First-principles data

HSE06 ΔSCF on r2SCAN+rVV10 geometries predicts that a surface Ga atom (bonded to 3 O, and to Cl of the adsorbate; 1.1 Å below the adsorbate-free surface's top heavy atom) beside reacted Si2Cl6 (split into Cl5Si2 (on O and Zn) and Cl (on Ga)) on bare a-InGaZnO$_4$ (adsorbed at a surface density of 0.86 × 10¹⁴ per cm²) (remark: its lab check passed, but had no case like this; one small patch, and a learned potential made the glass; its calibration, in a metal, may not carry over; other products may be lower) has an E$_B$(Ga 2p3/2) (adsorbate-free surface E$_{vac}$ = 0, calibrated to one experimental line) of 1123.86 eV.